Formula, Space group, Case, Method, Remark, Result
the reaction Ru(Me-amd)2(CO)2(g) + 2 AlH3(N(CH3)3)(g) → Ru(s) + 2 AlH2(Me-amd)(g) + 2 N(CH3)3(g) + 2 CO(g) + H2(g), -, "Me-amd: N,N'-dimethylacetamidinate", ωB97M(2) with measured sublimation enthalpies, the same calculation in ωB97M-V missed its lab check, heat of reaction at 298 K (ΔH) 0.15 eV
amorphous InGaZnO4 with a low mass density of 5.24 g cm⁻³, -, "O atom (bonded to 2 In and 1 Zn; to 3 In and 1 Zn without the defect; 2.58 Å from the defect) at an O vacancy (charge +2; the missing O was bonded to 2 In and 2 Zn; nearest metals Zn at 2.3 Å, In at 2.5 Å, Zn at 3.1 Å, Ga at 3.3 Å and In at 3.3 Å)", HSE06 on r2SCAN geometries, such values missed their lab check; a learned potential made the glass, ¹⁷O quadrupole coupling C_Q (eQV_zz/h) 4.88 MHz
rutile SnO2, P42/mnm, "F on O's site next to a vacancy of Sn, charge -2, spin 1/2, about C1 symmetry, nucleus: F with 2 Sn at 2.05 to 2.07 Å, part of the defect, 4.54 Å from the atom with the most spin", r2SCAN on HSE06 geometries, -, net spin within the atom's Voronoi cell 0.000 electrons
TaBr(ads) on nitrogen-terminated ε-TaN(10-11), -, -, rev-vdW-DF2, this method missed its lab check, "formation energy relative to Ta(s), HBr(g) and H2(g) -1.42 eV"
pair of neutral Se and Sn atoms in vacuum, -, "zero of energy at infinitely separated atoms, lowest electronic state obtained", scalar-relativistic ωB97M-V, not checked against measurements, V(r = 2.2 Å) -4.239 eV
polar orthorhombic (Pca21) Hf0.5Zr0.5O2 with Sc on 6.25% of the cation sites and compensating vacancies on 1.56% of the O sites, -, "(111) film at -1% biaxial strain, one quasi-random Hf15Zr15Sc2O63 cell, uniform polarization reversal with oxygen crossing the cation planes, through Pbcm", r2SCAN+rVV10, -, "average anion displacement during polarization switching, measured against the cations 0.688 angstrom; effective charge per anion over the polarisation reversal path -2.02 e"
the reaction CN* → C* + N* on Mo(321), -, -, harmonic transition-state theory on RPBE//rev-vdW-DF2, -, "log10 of the forward rate constant in s⁻¹ at 200 °C 1.0; log10 of the forward rate constant in s⁻¹ at 300 °C 3.0; log10 of the forward rate constant in s⁻¹ at 400 °C 4.5; log10 k_b (s⁻¹ per site, unit coverages) at 300 °C 0.9"
one additional Ru atom in an amorphous SiO2 network carrying one OH group per six Si atoms, -, "most stable site in each amorphous cell, cell-averaged", PBEsol on r2SCAN geometries, not checked against measurements; the glass is a bond-switching model; this method may prefer other sites, E(2+/+) - E_VBM 1.16 eV; E(+/0) - E_VBM 2.69 eV; E(0/-) - E_VBM 3.90 eV
clean (-111) facet of m-HfO2, -, "etch step NF3(g) → F (on 1 Hf) + NF2 (on 1 Hf) (NF3 breaking its N-F bond), 1.31 nm² surface cell", HSE06-D3(BJ)//r2SCAN+rVV10, not checked against measurements, "energy barrier from the adsorbed state 0.89 eV; energy of the TS referenced to the separated reactants 0.50 eV; barrier height for the reverse reaction 1.24 eV; effective barrier, defined as the largest rise from any state to a later state 0.89 eV"
α-cristobalite SiO2(101) (4.9 single silanols nm⁻²) following replacement of 2.5 OH nm⁻² by Cl, -, 1.63 nm² surface cell, r2SCAN+rVV10, from a provisional projection, "mean ICOHP per Cl–Si bond, added Cl with 1 Si neighbours -8.08 eV; ⟨ICOBI⟩(Cl–Si), added Cl, CN_Si = 1 0.89"
transition state of the gas-phase oxidative addition Ir(acac)(CO) + N2H4 → Ir(acac)(NH2)2(CO), -, singlet path; acac: acetylacetonate, ωB97X-D3(BJ), spin-contaminated, breaking-bond distance r(N–N) 1.93 angstrom; Mayer bond order of the breaking N-N bond 0.56; Ir-N distance (shorter forming bond) 1.99 Å; Ir-N Mayer bond order (shorter forming bond) 0.85; Ir-N distance (longer forming bond) 2.41 Å; Ir-N Mayer bond order (longer forming bond) 0.40
AlHF(ads) on IrAl(110) with Al/Ir termination, -, -, rev-vdW-DF2, a bond is so stretched that an adsorbate may be little more than its pieces, q_ads (Bader) 1.03 e; ΔΦ_ads at an area of 1.02 nm² per adsorbate 0.25 eV; maximum harmonic vibrational wavenumber of the adsorbate 1967 1/cm
tetragonal hafnium orthosilicate (HfSiO4), I41/amd, "nitrogen interstitial, in the lowest-energy configuration along its migration path", DFT (PBEsol), a rival form or path lies close; not checked against measurements, "defect relaxation volume in charge state -3 at E_F = E_VBM 5.5 Å3; V_rel (q = -3, E_F = CBM) -5.5 Å3"
"amorphous multicomponent oxide with In, Ga and Zn cations in a mole ratio of 10:1:1", -, "O atom (of a hydroxyl; neighbours In at 2.24 Å (which has 6 O), In at 2.40 Å (6 O), In at 2.44 Å (6 O); H at 0.967 Å; 0.97 Å from the defect) at an O vacancy holding two H (charge +2; as one H on metal and a hydroxyl; the missing O was bonded to 4 In; nearest metals In at 2.1 Å, In at 2.2 Å, In at 2.3 Å, In at 2.3 Å and In at 3.4 Å)", HSE06 on r2SCAN geometries, such values missed their lab check; a learned potential made the glass, ¹⁷O quadrupole coupling C_Q (eQV_zz/h) -6.40 MHz; asymmetry η_Q of the quadrupole coupling tensor 0.83
wurtzite GaN with Mg on 16.7% of the cation sites and Nb on 8.33% of the cation sites, -, "stress-free, one quasi-random Ga36Mg8Nb4N48 cell", HSE06 hybrid DFT, not checked against measurements, "static relative permittivity ε_r normal to c at constant strain 10.18; c-axis static dielectric constant, strain-clamped 11.56"
the gas-phase dissociative electron attachment e⁻ + ZnEt(tBu) → ZnEt⁻ + tBu, -, -, ωB97M-V//ωB97X-D3(BJ), not checked against measurements, thermochemical threshold at 0 K 1.70 eV